Relaxed structures from a DFT study of Sr on Al's site in Ga3AlP4 (P-43m)

They can include metastable forms and reference structures, such as a clean host or a free molecule. Learned potentials proposed many of the starting structures, and made any amorphous part.

A periodic cell (Al11Ga36P48Sr, charge -1), relaxed in r2SCAN:
96
Lattice="5.4595 10.9189 5.4595 5.4595 5.4595 -10.9189 -5.4595 10.9189 -5.4595" pbc="T T T"
Sr 0.022 16.384 -16.337
P 1.364 15.008 -12.289
Al 0.008 10.913 -10.921
Ga 2.729 13.642 -10.925
Al -0.004 16.361 -10.921
Ga 2.73 19.108 -10.917
P 4.093 9.546 -9.556
P 1.37 12.276 -9.562
P -1.368 14.998 -9.554
P 4.098 14.998 -9.56
P 1.362 17.734 -9.564
P 4.092 20.475 -9.553
Ga 2.731 10.91 -8.192
Ga 0.001 13.623 -8.195
Ga 5.461 13.633 -8.188
Ga 2.737 16.369 -8.203
Ga -0.004 19.094 -8.194
Ga 5.458 19.102 -8.196
Ga 2.721 21.827 -8.181
Ga 5.482 8.243 -8.128
Ga 5.432 24.508 -8.136
P 1.377 14.988 -6.855
P 4.099 6.809 -6.832
P 1.368 9.538 -6.83
P 6.823 9.609 -6.765
P -1.368 12.27 -6.823
P 4.091 12.273 -6.822
P 6.824 14.998 -6.83
P 4.103 17.727 -6.834
P 1.36 20.455 -6.825
P 6.788 20.513 -6.847
P 4.076 23.157 -6.774
Ga 2.727 8.162 -5.464
Al 0 10.902 -5.466
Ga 2.726 13.635 -5.462
Al 0.04 16.367 -5.501
Al 5.467 16.363 -5.463
Ga 2.752 19.103 -5.47
Ga 8.143 19.15 -5.493
Al 5.418 10.909 -5.422
Ga 8.128 13.577 -5.44
Ga -2.665 13.702 -5.441
P 1.395 17.699 -4.157
P 1.359 6.818 -4.093
P -1.368 9.548 -4.1
P 4.065 9.528 -4.086
P 6.763 12.239 -4.068
P 1.359 12.271 -4.098
P 4.098 14.996 -4.102
P -1.305 15.069 -4.097
P 6.838 17.728 -4.108
P 4.149 20.455 -4.134
P 9.325 14.773 -3.88
P -3.844 12.537 -3.848
Ga 0.026 19.04 -2.792
Ga 2.778 21.798 -2.779
Ga 2.728 5.452 -2.732
Ga -0.007 8.181 -2.733
Ga -2.676 10.932 -2.68
Ga 2.721 10.909 -2.722
Ga 0.003 13.646 -2.733
Ga 5.451 13.643 -2.709
Ga 8.139 16.336 -2.682
Ga -2.723 16.378 -2.722
Ga 2.74 16.366 -2.74
Ga 5.472 19.088 -2.745
P 1.57 20.248 -1.586
P 1.367 4.087 -1.369
P -1.366 6.815 -1.367
P 4.098 6.812 -1.369
P 1.36 9.538 -1.366
P 4.089 12.268 -1.355
P 1.365 15.015 -1.371
P -1.359 17.741 -1.364
P 4.143 17.703 -1.388
P -1.322 12.285 -1.324
P 6.784 14.996 -1.31
Al -0.001 5.445 -0.004
Ga 2.733 8.176 -0.001
Al 0.003 10.902 0
Al 5.459 10.901 0.006
Ga 2.723 13.642 -0.003
Ga 8.177 13.629 0.009
Al 0.002 16.375 0
Al 5.454 16.376 0.005
Ga 2.78 19.052 -0.031
P 1.327 12.279 1.326
P 4.073 15.053 1.325
P 1.363 6.811 1.359
P 4.092 9.539 1.363
P 6.815 12.269 1.374
P 1.36 17.751 1.358
Ga 2.684 10.924 2.682
Ga 5.432 13.692 2.68
Ga 2.722 16.381 2.72
P 3.881 12.485 3.875

A periodic cell (Al11Ga36P48Sr, charge +1, atomic moments summing to 1.1 μB), relaxed in r2SCAN with forces of up to 0.13 eV/Å left:
96
Lattice="5.4595 10.9189 5.4595 5.4595 5.4595 -10.9189 -5.4595 10.9189 -5.4595" pbc="T T T"
Ga 2.72 10.936 -13.656
P 1.356 14.978 -12.274
Al -0.035 10.936 -10.9
Ga 2.734 13.623 -10.912
Al 5.456 16.332 -10.918
Al 0.01 16.364 -10.913
Ga 2.729 19.1 -10.896
Al 5.456 21.833 -10.918
Sr 5.356 5.994 -10.837
P 4.103 9.525 -9.562
P 1.371 12.264 -9.555
P -1.358 14.997 -9.559
P 4.087 14.993 -9.552
P 1.361 17.733 -9.553
P 6.774 17.752 -9.601
P 4.087 20.477 -9.551
Ga 2.723 10.9 -8.179
Ga 0.014 13.635 -8.196
Ga 5.446 13.621 -8.192
Ga 2.731 16.369 -8.193
Ga -0.001 19.1 -8.192
Ga 5.435 19.101 -8.194
Ga 2.718 21.835 -8.182
Ga 5.435 24.523 -8.175
Ga 5.447 8.257 -8.067
P 6.757 20.534 -6.852
P 4.088 6.794 -6.82
P 1.363 9.534 -6.825
P 6.845 9.613 -6.761
P -1.347 12.258 -6.839
P 4.087 12.265 -6.823
P 1.368 15.003 -6.836
P 6.81 14.979 -6.82
P 4.094 17.732 -6.829
P 1.361 20.463 -6.826
P 4.074 23.186 -6.8
Al -0.009 5.483 -5.475
Ga 2.722 8.169 -5.454
Al 0.01 10.905 -5.453
Ga 2.726 13.642 -5.464
Ga -2.605 13.713 -5.495
Al 0.044 16.401 -5.482
Al 5.449 16.363 -5.47
Ga 2.738 19.105 -5.466
Al 5.424 10.926 -5.417
Ga 8.167 13.6 -5.435
Ga 8.059 19.189 -5.444
P 1.366 6.802 -4.091
P -1.353 9.522 -4.103
P 4.076 9.531 -4.091
P 1.364 12.278 -4.099
P 6.786 12.265 -4.075
P 4.09 15.006 -4.1
P -1.302 15.07 -4.081
P 1.378 17.744 -4.109
P 6.822 17.711 -4.093
P 4.115 20.454 -4.111
P 9.446 14.884 -3.993
P -3.668 12.64 -3.691
Ga 2.746 5.443 -2.739
Ga 0.014 8.169 -2.729
Ga 2.72 10.905 -2.731
Ga 0.02 13.644 -2.729
Ga 5.445 13.646 -2.721
Ga 8.158 16.307 -2.698
Ga 2.734 16.38 -2.739
Ga 0.033 19.097 -2.718
Ga 5.458 19.095 -2.733
Ga 2.743 21.78 -2.737
Ga -2.636 10.825 -2.638
P 1.365 4.073 -1.363
P -1.358 6.811 -1.367
P 4.099 6.809 -1.374
P 1.368 9.535 -1.365
P 4.085 12.27 -1.37
P 1.366 15.02 -1.371
P -1.361 17.744 -1.361
P 4.1 17.738 -1.376
P 1.405 20.441 -1.407
P -1.32 12.293 -1.32
P 6.78 14.999 -1.325
Al 0 5.449 -0.004
Ga 2.732 8.162 -0.01
Al 5.448 10.904 -0.013
Ga 2.722 13.64 -0.024
Ga 8.184 13.644 0.001
Ga 2.716 19.101 -0.033
P 6.834 12.251 1.349
P 4.063 15.055 1.318
P 1.358 6.809 1.357
P 4.101 9.522 1.352
P 1.36 17.742 1.357
Ga 2.633 10.822 2.63
Ga 5.503 13.715 2.606
Ga 2.74 5.477 2.732
P 3.672 12.655 3.655

A periodic cell (Al11Ga36P48Sr, atomic moments summing to 0.5 μB), relaxed in r2SCAN:
96
Lattice="5.4595 10.9189 5.4595 5.4595 5.4595 -10.9189 -5.4595 10.9189 -5.4595" pbc="T T T"
P 1.715 18.191 -14.571
Ga 2.804 16.392 -13.527
P 4.083 12.285 -12.283
P 1.346 15.014 -12.286
P 4.082 23.202 -12.275
P 4.166 17.767 -12.208
Al 0.044 10.92 -10.951
Al 5.457 10.924 -10.918
Ga 2.726 13.655 -10.919
Al -0.003 16.382 -10.911
Al 5.496 16.367 -10.878
Ga 2.729 19.125 -10.899
P 4.076 9.568 -9.564
P 1.363 12.289 -9.557
P 6.816 12.286 -9.555
P -1.38 15.017 -9.554
P 4.098 15.007 -9.553
P 1.363 17.747 -9.553
P 6.81 23.209 -9.555
P 4.099 20.485 -9.545
Ga 0.02 8.184 -8.2
Ga 2.725 10.925 -8.188
Ga 8.178 10.931 -8.177
Ga -0.023 13.633 -8.203
Ga 5.466 13.654 -8.176
Ga 2.735 16.375 -8.199
Ga 8.205 16.403 -8.167
Ga 5.469 19.106 -8.195
Ga 2.729 21.845 -8.182
Ga 5.397 24.562 -8.188
Ga 5.382 8.302 -8.074
P 1.367 14.983 -6.864
P 4.074 6.815 -6.811
P 1.359 9.56 -6.823
P -1.404 12.274 -6.813
P 4.093 12.284 -6.824
P 6.831 15.019 -6.821
P 4.107 17.734 -6.838
P 9.532 17.771 -6.842
P 1.369 20.471 -6.828
P 6.835 20.477 -6.844
P 4.096 23.182 -6.797
P 6.816 9.628 -6.747
Ga 2.718 8.189 -5.453
Al -0.007 10.921 -5.462
Ga 2.727 13.644 -5.467
Ga -2.664 13.769 -5.453
Al 0.036 16.372 -5.523
Al 5.465 16.374 -5.458
Ga 2.751 19.105 -5.482
Ga 8.192 19.096 -5.489
Ga 2.727 24.556 -5.458
Al 0.031 5.436 -5.448
Sr -4.822 10.918 -5.4
Al 5.432 10.956 -5.403
Ga 8.177 13.655 -5.429
P 1.394 17.693 -4.172
P 4.169 20.459 -4.16
P 1.351 6.839 -4.087
P -1.401 9.571 -4.108
P 4.076 9.55 -4.085
P 1.358 12.284 -4.098
P 6.808 12.29 -4.071
P 4.096 15.002 -4.103
P 9.495 14.976 -4.053
P -1.295 15.088 -4.08
P 6.831 17.743 -4.1
Ga -0.06 18.997 -2.847
Ga 2.79 21.82 -2.842
Ga 2.719 5.466 -2.729
Ga -0.024 8.193 -2.728
Ga 5.458 8.192 -2.729
Ga 2.723 10.919 -2.723
Ga 0.018 13.658 -2.722
Ga 5.457 13.654 -2.713
Ga 2.74 16.369 -2.744
Ga 8.178 16.35 -2.733
P 1.664 20.084 -1.764
P 1.345 4.098 -1.376
P 4.093 6.825 -1.373
P 1.351 9.552 -1.372
P 4.091 12.281 -1.361
P 1.378 15.023 -1.364
P 4.167 17.685 -1.388
P 6.823 15.004 -1.347
Ga 2.719 8.184 -0.01
Al 5.457 10.906 -0.006
Ga 2.733 13.647 0.005
Al 0.001 16.378 -0.006
Ga 2.793 19.004 -0.022
P 4.075 9.554 1.348
P 4.093 15.035 1.345
P 1.379 12.283 1.37
P 6.806 12.283 1.359
Ga 5.4 13.644 2.726
Ga 2.731 16.378 2.717

A periodic cell (Al11Ga36P48Sr, charge -1), relaxed in r2SCAN:
96
Lattice="5.4595 10.9189 5.4595 5.4595 5.4595 -10.9189 -5.4595 10.9189 -5.4595" pbc="T T T"
Sr 0.106 16.398 -16.259
P 1.362 15.002 -12.295
Ga 2.727 13.638 -10.925
Al -0.003 16.355 -10.922
Ga 2.733 19.104 -10.915
P 4.092 9.54 -9.56
P 1.37 12.272 -9.56
P -1.368 14.991 -9.554
P 4.102 14.992 -9.561
P 1.365 17.726 -9.565
P 4.095 20.472 -9.553
Ga 2.734 10.904 -8.194
Ga -0.002 13.618 -8.193
Ga 5.462 13.628 -8.186
Ga 2.74 16.361 -8.204
Ga 0 19.088 -8.194
Ga 5.461 19.096 -8.198
Ga 2.724 21.819 -8.176
Ga 5.476 8.253 -8.118
Ga 5.425 24.502 -8.143
P 1.379 14.982 -6.856
P 4.102 6.801 -6.836
P 1.371 9.532 -6.832
P 6.824 9.612 -6.755
P -1.369 12.263 -6.822
P 4.093 12.266 -6.821
P 6.826 14.991 -6.83
P 4.107 17.72 -6.835
P 1.363 20.447 -6.823
P 6.795 20.503 -6.85
P 4.082 23.149 -6.772
Ga 2.73 8.155 -5.467
Al 0.002 10.896 -5.467
Ga 2.728 13.629 -5.462
Al 0.05 16.369 -5.501
Al 5.468 16.353 -5.463
Ga 2.757 19.094 -5.469
Ga 8.15 19.133 -5.501
Al 5.473 21.821 -5.46
Al 5.42 10.909 -5.413
Ga 8.127 13.57 -5.441
Ga -2.654 13.713 -5.448
Ga 2.718 24.537 -5.448
P 1.4 17.696 -4.153
P 1.362 6.813 -4.094
P -1.37 9.544 -4.102
P 4.066 9.521 -4.086
P 6.768 12.234 -4.061
P 1.358 12.266 -4.099
P 4.101 14.988 -4.101
P -1.292 15.073 -4.099
P 6.839 17.721 -4.111
P 4.152 20.446 -4.133
P 9.329 14.778 -3.896
P -3.789 12.595 -3.795
Ga 0.023 19.034 -2.792
Ga 2.779 21.789 -2.781
Ga 2.73 5.444 -2.731
Ga -0.005 8.177 -2.735
Ga -2.667 10.928 -2.671
Ga 2.72 10.903 -2.723
Ga 0.005 13.643 -2.73
Ga 5.453 13.634 -2.706
Ga 8.137 16.328 -2.685
Ga -2.72 16.372 -2.723
Ga 2.744 16.359 -2.74
Ga 5.476 19.078 -2.746
P 1.559 20.25 -1.584
P 1.364 4.081 -1.374
P -1.365 6.812 -1.367
P 4.102 6.806 -1.371
P 1.361 9.532 -1.365
P 4.089 12.259 -1.355
P 1.367 15.012 -1.37
P -1.36 17.736 -1.364
P 4.147 17.694 -1.386
P -1.311 12.278 -1.314
P 6.786 14.988 -1.309
Al 0.001 5.44 -0.004
Ga 2.736 8.169 -0.003
Al 0.017 10.899 0.011
Al 5.461 10.893 0.006
Ga 2.726 13.639 -0.005
Al 0.003 16.372 -0.001
Al 5.458 16.366 0.009
Ga 2.779 19.046 -0.039
P 1.344 12.276 1.337
P 4.073 15.044 1.331
P 1.365 6.806 1.359
P 4.092 9.532 1.362
P 6.815 12.261 1.375
P 1.361 17.747 1.356
Ga 2.699 10.917 2.694
Ga 5.424 13.675 2.685
Ga 2.722 16.378 2.719
P 3.923 12.436 3.915

A periodic cell (Al11Ga36P48Sr, charge -1), relaxed in r2SCAN:
96
Lattice="5.4595 10.9189 5.4595 5.4595 5.4595 -10.9189 -5.4595 10.9189 -5.4595" pbc="T T T"
P 1.56 17.982 -14.816
Ga 2.766 16.424 -13.61
P 4.089 12.29 -12.287
P 1.357 15.024 -12.297
P 4.096 23.217 -12.279
P 4.132 17.755 -12.244
Al 0.021 10.906 -10.925
Al 5.454 10.919 -10.921
Ga 2.722 13.657 -10.928
Al -0.009 16.379 -10.925
Al 5.464 16.375 -10.912
Ga 2.727 19.119 -10.917
Al 5.458 21.85 -10.917
Sr 5.521 27.137 -10.844
P 4.088 9.56 -9.556
P 1.366 12.286 -9.566
P 6.819 12.286 -9.557
P -1.373 15.017 -9.557
P 4.093 15.012 -9.559
P 1.359 17.746 -9.563
P 6.798 17.745 -9.578
P 4.09 20.485 -9.552
P 6.812 23.233 -9.563
Ga 2.727 10.922 -8.195
Ga 8.194 10.93 -8.182
Ga -0.006 13.637 -8.203
Ga 5.459 13.649 -8.184
Ga 2.733 16.381 -8.199
Ga 8.168 16.412 -8.208
Ga 5.459 19.111 -8.196
Ga 2.72 21.839 -8.179
Ga 8.175 21.855 -8.199
Ga 5.475 8.251 -8.139
Ga 5.415 24.517 -8.127
P 1.371 14.993 -6.859
P 6.805 20.507 -6.85
P 4.089 6.829 -6.828
P 1.359 9.558 -6.83
P 6.819 9.614 -6.771
P -1.372 12.289 -6.828
P 4.089 12.282 -6.822
P 6.825 15.014 -6.826
P 4.103 17.739 -6.832
P 1.359 20.468 -6.821
P 4.08 23.154 -6.762
Ga 2.713 8.177 -5.463
Al -0.01 10.92 -5.466
Ga 2.727 13.647 -5.462
Al 0.032 16.368 -5.506
Al 5.464 16.373 -5.458
Ga 2.747 19.111 -5.466
Ga 8.159 19.145 -5.49
Al -0.01 5.448 -5.435
Al 5.409 10.908 -5.425
Ga 8.112 13.583 -5.433
Ga -2.683 13.711 -5.442
P 1.388 17.697 -4.165
P 1.351 6.827 -4.092
P 4.056 9.534 -4.084
P -1.38 9.565 -4.101
P 6.75 12.236 -4.069
P 1.354 12.287 -4.099
P 4.095 15.008 -4.097
P -1.314 15.073 -4.098
P 6.827 17.746 -4.103
P 4.157 20.46 -4.14
P 9.261 14.761 -3.83
Ga 0.025 19.043 -2.802
Ga 2.793 21.827 -2.803
Ga 2.722 5.463 -2.729
Ga -0.012 8.198 -2.735
Ga 5.455 8.187 -2.73
Ga 2.716 10.921 -2.723
Ga -0.001 13.66 -2.729
Ga 5.45 13.651 -2.709
Ga 2.736 16.379 -2.736
Ga 8.113 16.367 -2.664
Ga 5.464 19.098 -2.737
P 1.624 20.227 -1.652
P 1.361 4.101 -1.37
P 4.095 6.824 -1.368
P 1.356 9.552 -1.364
P 4.083 12.28 -1.355
P 1.364 15.026 -1.366
P 4.152 17.696 -1.377
P 6.775 15.002 -1.298
Ga 2.732 8.19 0.002
Al 5.457 10.914 0.007
Ga 8.178 13.639 0.008
Ga 2.72 13.652 0.002
Ga 2.786 19.059 -0.041
P 4.065 15.05 1.347
P 4.092 9.553 1.368
P 6.813 12.286 1.369
Ga 5.428 13.687 2.7
P 3.959 12.44 3.959

A periodic cell (Al5Ga18P24Sr, charge +1, atomic moments summing to 1.1 μB), relaxed in r2SCAN with forces of up to 0.17 eV/Å left:
48
Lattice="-5.4595 -5.4595 5.4595 -5.4595 5.4595 5.4595 -5.4595 0 -10.9189" pbc="T T T"
P -6.813 1.289 -6.839
Sr -10.657 -5.036 -5.693
Ga -8.089 -2.661 -5.468
Al -5.428 -0.021 -5.492
Ga -8.164 2.639 -5.454
P -6.771 -1.327 -4.072
P -9.567 1.334 -4.095
P -4.13 1.372 -4.133
P -9.192 -3.755 -3.681
Ga -2.819 -0.099 -2.812
Ga -10.958 2.707 -2.754
Ga -8.204 -0.008 -2.733
Ga -5.485 2.715 -2.74
Ga -10.979 -2.673 -2.631
P -4.098 -1.411 -1.359
P -12.303 1.326 -1.364
P -6.84 1.357 -1.385
P -9.564 4.036 -1.363
P -6.807 -4.089 -1.317
P -9.564 -1.32 -1.315
Al -5.467 -0.011 -0.072
Ga -8.205 -2.727 0
Al -10.94 0.015 0.036
Ga -8.199 2.691 -0.002
P -12.3 -1.391 1.349
P -6.852 -1.316 1.313
P -4.105 1.284 1.32
P -9.567 1.357 1.376
P -6.828 4.05 1.353
Ga -5.456 -2.663 2.628
Ga -2.722 -0.074 2.692
Ga -8.212 -0.007 2.736
Ga -5.486 2.631 2.675
Ga -10.917 2.707 2.739
Ga -13.584 -0.092 2.824
P -7.219 -3.782 3.731
P -3.912 3.82 3.885
P -4.102 -1.401 4.096
P -9.627 -1.332 4.08
P -6.839 1.332 4.087
Al -5.442 -0.005 5.425
Ga -8.306 -2.68 5.488
Al -10.937 0 5.498
Ga -8.172 2.704 5.483
P -6.783 -1.401 6.761
P -9.552 1.33 6.845
P -6.83 4.053 6.816
Ga -8.146 -0.067 8.144

A periodic cell (Al11Ga36P48Sr, charge +1, atomic moments summing to 1.1 μB), relaxed in r2SCAN:
96
Lattice="5.4595 10.9189 5.4595 5.4595 5.4595 -10.9189 -5.4595 10.9189 -5.4595" pbc="T T T"
P 1.735 18.096 -14.6
Ga 2.814 16.306 -13.553
P 1.356 14.991 -12.274
Ga 2.622 8.258 -10.867
Al 0.001 10.946 -10.935
Ga 2.735 13.637 -10.913
Al 0.006 16.366 -10.908
Ga 2.733 19.106 -10.9
P 4.099 9.549 -9.556
P 1.371 12.274 -9.556
P -1.366 14.996 -9.553
P 4.096 15.001 -9.554
P 1.363 17.739 -9.556
P 4.095 20.482 -9.554
P 6.817 23.205 -9.559
Ga 8.096 16.296 -8.278
Ga 2.726 10.913 -8.179
Ga 8.195 10.935 -8.177
Ga 0.001 13.629 -8.197
Ga 5.455 13.63 -8.189
Ga 2.733 16.371 -8.2
Ga 5.443 19.102 -8.198
Ga 2.727 21.841 -8.185
Ga 5.428 24.574 -8.208
Ga 5.411 8.256 -8.076
P 9.144 18.094 -7.203
P 1.376 14.988 -6.852
P 6.792 20.512 -6.859
P 4.085 6.797 -6.81
P 1.367 9.543 -6.822
P 6.839 9.604 -6.77
P -1.373 12.259 -6.823
P 4.092 12.275 -6.822
P 6.819 14.987 -6.817
P 4.1 17.731 -6.835
P 1.363 20.468 -6.831
P 4.092 23.203 -6.824
Al 0.033 5.466 -5.488
Al 0.007 10.905 -5.456
Ga 2.731 13.642 -5.462
Ga -2.621 13.727 -5.458
Al 0.042 16.373 -5.506
Al 5.456 16.366 -5.468
Ga 2.743 19.108 -5.481
Ga 2.732 24.557 -5.463
Ga 2.731 8.178 -5.448
Al 5.443 10.94 -5.422
Ga 8.209 13.65 -5.423
P 1.368 6.814 -4.089
P -1.358 9.533 -4.101
P 4.087 9.548 -4.089
P 1.366 12.275 -4.1
P 6.821 12.283 -4.087
P 4.1 15.001 -4.101
P 9.551 15.01 -4.091
P -1.298 15.073 -4.072
P 1.393 17.709 -4.149
P 6.821 17.712 -4.085
P 4.143 20.462 -4.146
Ga 0.009 19.034 -2.779
Ga 2.772 21.777 -2.774
Ga 2.741 5.449 -2.736
Ga -2.73 5.478 -2.743
Ga 0.005 8.172 -2.725
Ga 5.457 8.183 -2.732
Ga 2.729 10.914 -2.726
Ga 0.024 13.64 -2.728
Ga 5.465 13.648 -2.727
Ga 8.202 16.321 -2.731
Ga 2.742 16.37 -2.744
Ga 5.468 19.105 -2.737
P 1.525 20.261 -1.534
P 1.361 4.078 -1.355
P -1.364 6.816 -1.364
P 4.098 6.81 -1.369
P 1.371 9.537 -1.372
P 4.101 12.277 -1.369
P 1.372 15.019 -1.373
P 6.824 14.998 -1.354
P -1.359 17.746 -1.358
P 4.135 17.714 -1.388
P -1.318 12.296 -1.321
Sr 0.197 0.459 -0.193
Al 0 5.46 0.001
Ga 2.73 8.169 -0.009
Al 0.006 10.879 -0.003
Al 5.457 10.907 -0.009
Ga 2.731 13.642 -0.026
Al 0.005 16.374 -0.005
Ga 2.768 19.044 -0.007
P 1.327 12.296 1.316
P 4.075 15.065 1.304
P 1.366 6.815 1.362
P 4.104 9.528 1.352
P 6.828 12.259 1.366
Ga 5.476 13.729 2.622

A periodic cell (Al11Ga36P48Sr, atomic moments summing to 0.5 μB), relaxed in r2SCAN:
96
Lattice="5.4595 10.9189 5.4595 5.4595 5.4595 -10.9189 -5.4595 10.9189 -5.4595" pbc="T T T"
Ga -0.002 13.612 -13.592
P 1.371 15.018 -12.278
Ga 2.627 8.31 -10.865
Al -0.016 10.947 -10.902
Ga 2.729 13.653 -10.917
Al 0.001 16.374 -10.917
Ga 2.728 19.111 -10.917
P 1.372 12.286 -9.554
P 4.1 15.011 -9.551
P 1.364 17.745 -9.554
P 4.085 20.488 -9.555
P 4.115 9.557 -9.538
P -1.363 15.012 -9.549
Ga 0.006 8.191 -8.19
Ga -2.675 10.882 -8.204
Ga 2.732 10.921 -8.183
Ga 0.001 13.637 -8.188
Ga 5.463 13.642 -8.184
Ga 2.733 16.378 -8.194
Ga 0.001 19.108 -8.187
Ga 5.437 19.12 -8.193
Ga 2.721 21.843 -8.179
Ga 2.711 5.425 -8.129
Ga 5.513 8.198 -8.15
P 4.101 6.825 -6.819
P 1.37 9.553 -6.823
P 6.829 9.592 -6.791
P -1.36 12.284 -6.818
P 4.097 12.283 -6.818
P 1.373 15.003 -6.843
P 6.835 15.005 -6.806
P 4.101 17.742 -6.828
P 1.362 20.474 -6.818
P 6.769 20.544 -6.847
P 4.076 23.184 -6.786
Sr 10.589 16.547 -5.763
Ga 2.728 2.731 -5.452
Al 0.013 5.488 -5.473
Ga -2.68 8.159 -5.463
Ga 2.731 8.179 -5.457
Al 0.001 10.915 -5.459
Ga 2.73 13.648 -5.459
Al 0.02 16.367 -5.486
Al 5.463 16.382 -5.459
Ga 2.74 19.111 -5.463
Al 5.432 10.905 -5.44
Ga 8.168 13.598 -5.401
Ga -2.689 13.658 -5.408
P 1.365 6.827 -4.088
P 4.076 9.544 -4.085
P -1.36 9.558 -4.089
P 1.363 12.287 -4.096
P 6.771 12.251 -4.077
P 4.1 15.014 -4.098
P -1.33 15.051 -4.09
P 1.382 17.712 -4.145
P 6.837 17.73 -4.086
P 4.136 20.463 -4.126
P -4.007 12.373 -4.009
P 9.42 14.851 -3.911
Ga 0.061 2.847 -2.831
Ga -2.734 5.493 -2.733
Ga 2.738 5.462 -2.729
Ga 0.002 8.194 -2.731
Ga -2.723 10.94 -2.723
Ga 2.722 10.919 -2.727
Ga 0.002 13.653 -2.729
Ga 5.454 13.652 -2.718
Ga -2.715 16.386 -2.715
Ga 2.74 16.384 -2.737
Ga 0.058 19.062 -2.748
P 1.532 20.325 -1.488
P -1.359 6.831 -1.36
P 4.102 6.824 -1.364
P 1.367 9.552 -1.359
P -1.362 12.293 -1.361
P 4.09 12.281 -1.359
P 1.364 15.03 -1.373
P 4.13 17.727 -1.381
P -1.355 17.756 -1.355
P 1.384 4.1 -1.345
P 6.789 15.005 -1.321
Al 0 5.463 -0.001
Ga 2.734 8.182 0.003
Al -0.031 10.906 -0.031
Al 5.458 10.922 0.004
Ga 2.725 13.659 -0.021
Al 0.006 16.389 0.007
P 1.298 12.308 1.298
P 4.072 15.079 1.315
P 1.369 6.823 1.368
P 4.113 9.545 1.376
P 6.835 12.268 1.376
P 1.367 17.76 1.366
Ga 2.618 10.876 2.617
P 3.609 12.788 3.605

A periodic cell (Al5Ga18P24Sr, charge -1), relaxed in r2SCAN:
48
Lattice="-5.4595 -5.4595 5.4595 -5.4595 5.4595 5.4595 -5.4595 0 -10.9189" pbc="T T T"
P -6.785 1.308 -6.861
Al -5.42 0.004 -5.501
Ga -8.139 2.658 -5.492
Sr -10.872 -5.409 -5.435
Ga -8.13 -2.658 -5.436
P -6.758 -1.3 -4.093
P -9.56 1.367 -4.098
P -9.297 -3.824 -3.83
Ga -13.605 -0.044 -2.753
Ga -2.781 0.025 -2.786
Ga -10.904 -2.663 -2.668
Ga -5.463 -2.723 -2.719
Ga -8.198 0.003 -2.741
Ga -10.95 2.66 -2.671
P -4.077 -1.381 -1.382
P -6.827 1.374 -1.395
P -9.539 4.069 -1.374
P -6.795 -4.072 -1.3
P -9.566 -1.288 -1.304
P -12.298 1.314 -1.295
Al -5.452 0.003 -0.075
Ga -8.192 -2.688 0.001
Ga -8.19 2.709 -0.003
Al -10.933 0.01 0.076
P -9.581 -4.067 1.309
P -6.821 -1.29 1.309
P -4.09 1.31 1.294
P -12.307 -1.38 1.376
P -9.555 1.375 1.394
P -6.849 4.067 1.373
Ga -10.923 -2.721 2.72
Ga -5.487 -2.67 2.671
Ga -8.19 -0.002 2.742
Ga -2.777 -0.042 2.745
Ga -5.447 2.652 2.663
Ga -13.596 0.023 2.793
P -7.045 -3.869 3.867
P -3.899 3.844 3.879
P -4.128 -1.37 4.122
P -9.617 -1.311 4.1
P -6.831 1.363 4.095
Ga -8.244 -2.677 5.432
Al -10.956 -0.002 5.508
Al -5.458 0.004 5.453
Ga -8.248 2.659 5.486
P -6.791 -1.369 6.788
P -9.595 1.309 6.864
P -7.022 3.858 7.017

A periodic cell (Al5Ga18P24Sr, charge +2, net moment 1 μB), relaxed in HSE06:
48
Lattice="-5.4595 -5.4595 5.4595 -5.4595 5.4595 5.4595 -5.4595 0 -10.9189" pbc="T T T"
P -9.547 -1.375 -6.82
P -6.823 1.297 -6.822
Ga -8.086 -2.623 -5.467
Al -5.429 -0.007 -5.453
Ga -8.146 2.613 -5.375
P -9.595 1.339 -4.061
P -12.244 4.103 -4.133
P -6.784 -1.311 -4.043
P -9.198 -3.727 -3.664
Ga -2.833 -0.082 -2.788
Ga -13.556 0.01 -2.818
Ga -5.47 -2.746 -2.703
Ga -8.215 0.006 -2.705
Ga -10.975 2.735 -2.735
Ga -5.487 2.716 -2.71
Ga -10.991 -2.649 -2.597
P -6.848 1.363 -1.359
P -6.816 -4.08 -1.3
P -4.11 -1.405 -1.344
P -9.565 -1.314 -1.291
P -12.301 1.339 -1.332
P -9.585 4.05 -1.34
Sr -15.922 0.311 -0.277
Al -5.481 -0.018 -0.05
Ga -8.205 -2.72 0.024
Ga -8.218 2.695 0.012
Al -10.938 0.019 0.063
P -4.106 1.283 1.335
P -9.588 -4.072 1.353
P -12.302 -1.378 1.379
P -6.856 -1.324 1.353
P -9.575 1.365 1.4
P -6.849 4.074 1.358
Ga -5.564 2.596 2.647
Ga -5.433 -2.657 2.659
Ga -2.704 -0.065 2.687
Ga -8.223 -0.004 2.753
Ga -13.59 -0.088 2.858
P -3.774 3.678 3.735
P -7.149 -3.832 3.809
P -9.62 -1.334 4.1
P -6.861 1.333 4.123
Al -5.437 0.005 5.432
Ga -8.306 -2.683 5.502
Al -10.941 0 5.503
Ga -8.17 2.743 5.499
P -6.779 -1.4 6.768
P -9.558 1.348 6.841
